compound	system	method	remark	result
the aqueous oxidation of the Si-H bond of Si(BH3⁻)(SiH3)(OH)-H (a cluster model of silicon with boron) by peracetic acid	3 further explicit waters, etchant at 1 mol/L, one-step oxidation	PBE0-D3(BJ)/SMD//B3LYP-D4	this method missed its lab check; B3LYP-D4 and ωB97M-V disagree, so the saddle may be misplaced	Gibbs energy barrier at 25 °C (largest rise from the reactants or any minimum reached first) 80.7 kJ/mol; log10 of the Eyring rate per bond in s⁻¹ (25 °C, 1 mol/L of etchant) -1.4
lutetium–iridium neutral-atom pair in isolation	lowest electronic state found, relative to the separate atoms	scalar-relativistic PBE0	not checked against measurements; lacks spin-orbit coupling, which matters here	interaction energy (1.1 Å apart) 158.6 eV; interaction energy (1.2 Å apart) 94.80 eV; interaction energy (1.3 Å apart) 55.91 eV; interaction energy (1.4 Å apart) 31.89 eV; interaction energy (1.5 Å apart) 17.01 eV; interaction energy (1.6 Å apart) 7.824 eV
carbon-doped oxide (SiCOH) with one CH3 per Si (amorphous Si22C22O33H66 model)	reaction Si-CH3 + H2 → Si-H + CH4 of one molecule with one Si-CH3 bond, at one 1.84 Å bond picked as typical, with the attacked Si bonded to 3 O and 1 C, and the leaving C to 3 H and 1 Si at angles of 111°, 111° and 111° to the bond	r²SCAN+rVV10	barely checked against measurements; the glass is a bond-switching model; other bonds change too; probably about 0.2 eV too low, to judge by coupled cluster on molecules	transition-state energy (relative to the free gas and the empty glass) 2.96 eV; activation barrier (from the molecule's lowest state beside the bond) 3.06 eV
TaF5 on an otherwise clean Cu(111) surface	coverage 1.14 per nm², intact	r²SCAN+rVV10	-	shortest bond from adsorbate Ta to surface Cu 2.95 Å; largest change in Ta-F bond length on adsorption 0.064 Å
heterostructure of monolayer WS2 on polar monolayer CuInP2S6	2×2 on 1×1 cells, the polar layer strained to fit, the polar layer's dipole away from WS2, which lies on its side without the Cu	rev-vdW-DF2 with spin-orbit coupling	not checked against measurements	valence band maximum relative to the vacuum above (at K in the supercell's folded zone) -5.733 eV; share of the valence band maximum on layer 1 from the bottom 0.00 %; share of the valence band maximum on layer 2 from the bottom 100 %; conduction band minimum relative to the vacuum above (at Γ in the supercell's folded zone) -5.290 eV; share of the conduction band minimum on layer 1 from the bottom 94 %; share of the conduction band minimum on layer 2 from the bottom 6 %
vacant O site in amorphous In–Ga–Zn oxide (In:Ga:Zn = 2:1:2)	161-atom sample no. 2, Fermi level at the conduction band minimum, against ½O2	HSE06 (relaxed in HSE06)	a learned potential made the glass; not checked against measurements	formation energy at the most stable site (charge +2) 1.86 eV; formation energy at the most stable site (charge 0) 2.07 eV
clean GaN(10-10) slab	Cl atom (bonded to Ga of the surface) of reacted BCl3 (split into BCl2 (on N) and Cl (on Ga)), coverage 1.01 per nm²	HSE06 ΔSCF on r²SCAN+rVV10 geometries	not checked against measurements; other products may be lower	core-level Cl 2p3/2 binding-energy shift (relative to Cl bonded to B in gaseous BCl3) -4.09 eV
product complex (PC) for the ligand exchange MoF5(g) + Al(CH3)3(g) → Mo(CH3)F4(g) + Al(CH3)2F(g)	doublet	PBE0-D3(BJ)//ωB97X-D3(BJ) (ωB97X-V for some structures)	not checked against measurements	enthalpy at 298 K relative to the separated reactants -226.0 kJ/mol